Calculated properties

[r²SCAN+rVV10] monoclinic Ce1 Sb2 Te6 Tl3 [C2/m, no. 12]: energy above the convex hull = 13 meV/atom, cohesive energy = 3.23 eV per atom, mass density = 7.05 g/cm³, SOC-corrected formation energy = -0.527 eV per atom
[DFT (r2SCAN)] rhombohedral Co3 La2 Sn1 [R-3m, no. 166]: La 5d electron count per atom (filled states) = 2.5, barycentre of the filled part of the La 5d band referenced to the Fermi energy = -2.23 eV, La 4f electron count per atom (filled states) = 0.2, barycentre of the filled part of the La 4f band referenced to the Fermi energy = -1.45 eV, Co 3d electron count per atom (filled states) = 7.7, barycentre of the filled part of the Co 3d band referenced to the Fermi energy = -2.30 eV
[r²SCAN+U] Sr2NiZrO6 [Fm-3m]: electron effective mass for density of states calculations = 4.1 m_e, Nc at 300 K = 2.1e+20 cm^-3, energy separation to the next conduction band = 0.00 eV, hole effective mass = 1.9 m_e, valence band DOS mass = 5.5 m_e, effective density of states in the valence band at 300 K = 3.2e+20 cm^-3
[DFT (r2SCAN)] monoclinic Be1 Mg1 S2 [Cm, no. 8]: stiffness coefficient c11 = 137 GPa, stiffness coefficient c12 = 32.6 GPa, stiffness coefficient c13 = 56.9 GPa, stiffness coefficient c22 = 129 GPa, stiffness coefficient c23 = 50.6 GPa, stiffness coefficient c33 = 132 GPa
[DFT (r2SCAN)] tetragonal Al1 Fe2 Ga1 Ir2 Zr2 [P-4m2, no. 115]: maximum integrated spin magnetization within an atomic sphere = 2.56 Bohr magnetons, average spin splitting in the highest 1 eV of occupied states = 0.107 eV, average spin splitting in the lowest 1 eV of unoccupied states = 0.14 eV, maximum current spin polarization = 15 %, energy by which the best altermagnetic configuration is favored over the best non-altermagnetic one = 51 meV per magnetic atom
[DFT (r2SCAN)] orthorhombic Ge1 O5 Sb1 Y1 [Pbca, no. 61]: Bader partial charge averaged over Y sites = 2.30 e, Bader partial charge averaged over Ge sites = 2.46 e, Bader partial charge averaged over Sb sites = 1.99 e, Bader partial charge averaged over O sites = -1.35 e
[DFT (r2SCAN)] monoclinic Pt5 Sc1 [C2/m, no. 12]: density of states at the Fermi energy = 0.83 per eV per atom
[r²SCAN+rVV10] tetragonal In1 Sb2 Zn1 [I-42d, no. 122]: Bader partial charge averaged over Zn sites = 0.26 e, Bader partial charge averaged over In sites = 0.46 e, Bader partial charge averaged over Sb sites = -0.36 e